DFT results

Calculations on zinc-blende SiGe (F-43m) (1 + 1 superlattice) with DFT-PBE yield a density of 3.815 g/cm³, a mean distance to the nearest neighbour of 2.424 Å, a lattice constant a of 5.597 Å, a mean distance from Si to its 4 nearest neighbours of 2.424 Å and a mean distance from Ge to its 4 nearest neighbours of 2.424 Å.

Calculations on Co2SSe (P-6m2) with DFT-PBE yield a density of 7.012 g/cm³, a mean distance to the nearest neighbour of 2.372 Å, a lattice constant a of 3.467 Å, a lattice constant c of 5.208 Å and a mean distance from Co to its 8 nearest neighbours of 2.442 Å.

Calculations on RbKCl₂ (P4/mmm) (2 + 2 superlattice) with DFT-PBE yield a density of 2.719 g/cm³, a mean distance to the nearest neighbour of 3.374 Å, a lattice constant a of 3.906 Å, a lattice constant c of 15.65 Å, a mean distance from K to its 8 nearest neighbours of 3.351 Å and a mean distance from Rb to its 8 nearest neighbours of 3.419 Å. Measurements on K0.5Rb0.5Cl (alloy, rock salt, Fm-3m) find a density of 2.434 g/cm³ (300 K, X-ray density).

Calculations on Ni3SeS (P3) (3 + 3 superlattice) with DFT-PBEsol yield a density of 6.964 g/cm³, a mean distance to the nearest neighbour of 2.256 Å, a lattice constant a of 5.798 Å, a lattice constant c of 7.055 Å, a mean distance from S to its 6 nearest neighbours of 2.252 Å and a mean distance from Se to its 6 nearest neighbours of 2.339 Å.

Calculations on PdPtBiSn (P-6m2) (4 + 4 superlattice) with DFT-PBE yield a density of 11.79 g/cm³, a mean distance to the nearest neighbour of 2.791 Å, a lattice constant a of 4.266 Å, a lattice constant c of 22.50 Å, a mean distance from Pd to its 8 nearest neighbours of 2.835 Å and a mean distance from Pt to its 8 nearest neighbours of 2.826 Å.

Calculations on In₆N₂P₂SbAs (P3m1) (1 + 1 superlattice) with DFT-PBE yield a density of 5.482 g/cm³, a mean distance to the nearest neighbour of 2.414 Å, a lattice constant a of 4.075 Å, a lattice constant c of 20.54 Å and a mean distance from As to its 4 nearest neighbours of 2.611 Å.

With DFT-PBEsol, we obtain for Cs₂MgCdBr₆ (P-6m2) (2 + 2 superlattice) a density of 4.457 g/cm³, a mean distance to the nearest neighbour of 2.917 Å, a lattice constant a of 7.588 Å, a lattice constant c of 13.18 Å, a mean distance from Cd to its 6 nearest neighbours of 2.758 Å and a mean distance from Mg to its 6 nearest neighbours of 2.670 Å.

With DFT (LDA), we obtain for InBPSb (P3m1) a density of 5.496 g/cm³, a mean distance to the nearest neighbour of 2.185 Å, a lattice constant a of 3.851 Å, a lattice constant c of 6.550 Å and a mean distance from In to its 4 nearest neighbours of 2.543 Å.

With DFT-PBEsol, we obtain for Cd₂Zn₂TeSe₂S (R3m) (2 + 2 superlattice) a density of 5.399 g/cm³, a mean distance to the nearest neighbour of 2.489 Å, a lattice constant a of 4.184 Å, a lattice constant c of 81.95 Å, a mean distance from Te to its 4 nearest neighbours of 2.640 Å and a mean distance from S to its 4 nearest neighbours of 2.493 Å.

With DFT-PBEsol, we obtain for SrCaH₄ (P4/mmm) (1 + 1 superlattice) a density of 2.517 g/cm³, a mean distance to the nearest neighbour of 2.388 Å, a lattice constant a of 3.939 Å, a lattice constant c of 5.600 Å, a mean distance from Ca to its 8 nearest neighbours of 2.374 Å and a mean distance from Sr to its 8 nearest neighbours of 2.461 Å.

Calculations on MgCdGe₂As₄ (I-4) (1 + 1 superlattice) with DFT-r2SCAN yield a density of 4.840 g/cm³, a mean distance to the nearest neighbour of 2.489 Å, a lattice constant a of 5.969 Å, a lattice constant c of 11.20 Å, a mean distance from Cd to its 4 nearest neighbours of 2.654 Å and a mean distance from Mg to its 4 nearest neighbours of 2.607 Å.

Calculations on MnCoPt₂Pd₂Ni₂ (Pmmm) (1 + 1 superlattice) with DFT-PBEsol yield a density of 13.27 g/cm³, a mean distance to the nearest neighbour of 2.608 Å, a lattice constant a of 3.625 Å, a lattice constant b of 3.774 Å, a lattice constant c of 7.633 Å and a mean distance from Mn to its 12 nearest neighbours of 2.662 Å.